{"compound": "Rb₂IF₅", "space_group": "P1̄", "method": "r²SCAN shifted to the HSE06 gap", "n_∞": 1.54, "high-frequency relative permittivity": 2.36, "589 nm refractive index": 1.56, "zero-frequency electronic birefringence Δn(0)": 0.184, "double refraction for 589 nm light": 0.196, "constringence": 38}
{"compound": "NiIr2Zn3", "space_group": "Cmmm", "method": "r²SCAN", "σ_abs/V for a small spherical nanoparticle in water at λ = 400–700 nm [μm²/μm³]": 18, "σ_abs/V for a small spherical nanoparticle in water at λ = 700–1350 nm [μm²/μm³]": 6.5}
{"compound": "SrPdIn₂Ge", "space_group": "I4mm", "method": "r²SCAN", "absorptive part of the interband relative permittivity at 0.5 eV": 17, "absorptive part of the interband relative permittivity at 0.75 eV": 11, "absorptive part of the interband relative permittivity at 1 eV": 9.4, "absorptive part of the interband relative permittivity at 1.25 eV": 12, "absorptive part of the interband relative permittivity at 1.5 eV": 17, "absorptive part of the interband relative permittivity at 2 eV": 27}
{"compound": "Ba₅Ag₄Zn", "space_group": "P4/mmm", "method": "r²SCAN", "CIELAB lightness": 65, "color coordinate a*": -3, "b* value": -20, "CIELAB chroma": 20}
{"compound": "TlZnRhF₆", "space_group": "Imma", "method": "HSE", "calculated min. direct gap [eV]": 3.67, "calculated band gap with SOC [eV]": 3.59, "calculated minimum vertical band gap in the presence of SOC [eV]": 3.63}
{"compound": "Na₄Co₃PaO₈", "space_group": "C2/m", "method": "HSE", "calculated band gap [eV]": 2.26}
{"compound": "Hf₂ZrGa", "space_group": "P4/mmm", "method": "r²SCAN", "Fermi-level density of states [per eV per atom]": 0.72}
{"compound": "LaPd2SiH", "space_group": "Cmcm", "method": "r²SCAN", "average volume per atom [Å³ per atom]": 15.9}
{"compound": "NbIr₃", "space_group": "P6₃/mmc", "method": "r²SCAN", "mean net atomic charge of Nb from Bader analysis [e]": 1.65, "mean net atomic charge of Ir from Bader analysis [e]": -0.55}
{"compound": "PuHfCl₆", "space_group": "C2/m", "method": "r²SCAN+rVV10", "plasma frequency ω_p [eV]": 0.66, "√⟨v_F²⟩ [×10⁵ m/s]": 1.61, "electrical resistivity times electron MFP [×10⁻¹⁶ Ω m²]": 206, "ħω_p,min [eV]": 0.27, "largest intraband plasma frequency [eV]": 1.06, "ρλ along the most favorable axis [×10⁻¹⁶ Ω m²]": 81.2}
{"compound": "Ir₄Zn₂GaGe", "space_group": "P4/mmm", "method": "r²SCAN", "Fermi-level density of states [per eV per atom]": 0.16}
{"compound": "Y₃Rh₂PdSn₃", "space_group": "P6̄2m", "method": "r²SCAN", "wavelength of the dip in R(λ) [nm]": 460, "reflectivity at the dip [%]": 43}
{"compound": "TiVMo₂", "space_group": "P4/mmm", "method": "r²SCAN", "Ti 3d electron count per atom (filled states)": 2.8, "DOS-weighted average of E − E_F over occupied Ti 3d states [eV]": -1.44, "V 3d electron count per atom (filled states)": 3.9, "DOS-weighted average of E − E_F over occupied V 3d states [eV]": -1.55, "Mo 4d electron count per atom (filled states)": 5.4, "DOS-weighted average of E − E_F over occupied Mo 4d states [eV]": -1.92}
{"compound": "WNi₂Ir₂", "space_group": "C2/m", "method": "r²SCAN", "absorptive part of the interband relative permittivity at 3 eV": 30, "absorptive part of the interband relative permittivity at 5 eV": 10}
{"compound": "La₈Zn₂Ga", "space_group": "C2/m", "method": "r²SCAN", "La 5d electron count per atom (filled states)": 2.4, "DOS-weighted average of E − E_F over occupied La 5d states [eV]": -1.07, "La 4f electron count per atom (filled states)": 0.1, "DOS-weighted average of E − E_F over occupied La 4f states [eV]": -0.71, "Zn 3d electron count per atom (filled states)": 9.9, "DOS-weighted average of E − E_F over occupied Zn 3d states [eV]": -7.16}
{"compound": "C₈H₅F₃N₂", "space_group": "P3₂", "method": "r²SCAN+rVV10", "ΔH_f [eV atom⁻¹]": -0.38}
{"compound": "Mg₃Pd₄Al₂", "space_group": "P3̄m1", "method": "r²SCAN", "nearest-neighbour bond length d(Pd–Al) [angstrom]": 2.64, "nearest-neighbour bond length d(Mg–Pd) [angstrom]": 2.66}
{"compound": "Mg₃NiRh₂In₃", "space_group": "P6̄2m", "method": "r²SCAN", "In 5p electron count per atom (filled states)": 2.6, "DOS-weighted average of E − E_F over occupied In 5p states [eV]": -3.29}
{"compound": "CsGa2H3P2O10", "space_group": "P21/c", "method": "r²SCAN", "ΔH_f [eV atom⁻¹]": -2.05}
{"compound": "TlH₃Cl₆", "space_group": "R3m", "method": "r²SCAN+rVV10", "effective mass of electrons [m₀]": 2.30}
{"compound": "matlockite-type barium fluoroiodide", "space_group": "P4/nmm", "method": "r²SCAN shifted to the HSE06 gap + spin-orbit coupling", "direct optical absorption onset E_onset at 1 μm⁻¹ [eV]": 5.40, "calculated absorption onset energy minus bandgap [eV]": 0.75, "direct optical absorption onset E_onset at 10 μm⁻¹ [eV]": 5.98, "589 nm absorption coefficient due to k-conserving transitions [per μm]": 0.00, "ideal solar cell efficiency for a 0.5 μm thick absorber with direct absorption only [%]": 0.0}
{"compound": "NaLiReBr₆", "space_group": "P3̄1c", "method": "r²SCAN+rVV10", "calculated min. direct gap [eV]": 1.78, "calculated band gap with SOC [eV]": 1.54}
{"compound": "C3H4ON2S", "space_group": "P-1", "method": "r²SCAN+rVV10", "N 2p electron count per atom (filled states)": 3.7, "occupied N 2p band center relative to the valence band maximum [eV]": -6.44, "S 3p electron count per atom (filled states)": 4.4, "occupied S 3p band center relative to the valence band maximum [eV]": -1.49}
{"compound": "Ta₂RhAu", "space_group": "Pmmm", "method": "r²SCAN", "C11 [GPa]": 380, "C12 [GPa]": 179, "C13 [GPa]": 125, "C22 [GPa]": 387, "C23 [GPa]": 153, "C33 [GPa]": 429}